PET-OMat-S (machine-learned potential) predicts that the (0001) surface of hcp Ni (P63/mmc) (6.0 Å film) has a surface formation energy of 1.97 J/m2. As measured, Ni (fcc, Fm-3m) has a mean surface energy of 2.27 J/m² (value for 0 K).
PBEsol predicts that the (100) Ga$_3$PAs$_2$ surface (Imm2) (5.9 Å film) has a surface formation energy of 0.79 J/m2.
PBEsol predicts that the (0001) W$_4$Ti surface (R$\bar{3}$m) (13.8 Å film) (remark: doubtful: it includes the strain energy of another functional's geometry) has a surface formation energy of 3.54 J/m2.
r2SCAN gives the (100) Hf$_3$CN$_2$ surface (C2/m) (9.7 Å film) (remark: doubtful: it includes the strain energy of another functional's geometry) a surface formation energy of 3.69 J/m2.
r2SCAN predicts that the (110) Mo$_2$W surface (I4/mmm) (6.7 Å film) has a surface formation energy of 3.26 J/m2.
SevenNet-l3i5 (machine-learned potential) gives the (100) NbTiO$_4$ surface (I$\bar{4}$m2) (7.8 Å film) a surface formation energy of 0.61 J/m2.
MEAM (force field) predicts that the (110) CuNi surface (Pm$\bar{3}$m) (4.0 Å film) has a surface formation energy of 1.13 J/m2.
WC predicts that the (010) FeB-type titanium monosilicide surface (Pnma) (5.4 Å film) (remark: doubtful: it includes the strain energy of another functional's geometry) has a surface formation energy of 2.20 J/m2.
PBEsol predicts that the (11-20) surface of CoPdNi (P3m1) (5.2 Å film) has a surface formation energy of 2.19 J/m2.
r2SCAN predicts that the (100) Cu$_2$SrO$_3$ surface (Pmmn) (9.9 Å film) has a surface formation energy of 1.04 J/m2.
PBE gives the (001) surface of Au (Fm-3m) (8.3 Å film) (remark: doubtful: it includes the strain energy of another functional's geometry) a surface formation energy of 0.87 J/m2. Experiment gives Au (fcc, Fm-3m) a mean surface energy of 1.4 J/m².
EAM (force field) predicts that the (0001) Ni$_2$Fe$_3$ surface (R$\bar{3}$m) (8.2 Å film) has a surface formation energy of 1.99 J/m2.
PBEsol predicts that the (010) surface of Ta2AsP (Imm2) (8.5 Å film) has a surface formation energy of 2.88 J/m2.
PBE gives the (100) MnP-type palladium monosilicide surface (Pnma) (5.6 Å film) (remark: doubtful: it includes the strain energy of another functional's geometry) a surface formation energy of 1.45 J/m2.
PBE gives the (11-20) surface of HfSiC2 (P3m1) (6.6 Å film) a surface formation energy of 1.53 J/m2.
PBEsol gives a (001)-oriented surface of AuO$_2$ (gold dioxide) (I4$_1$/amd) (4.7 Å film) a surface formation energy of 1.51 J/m2.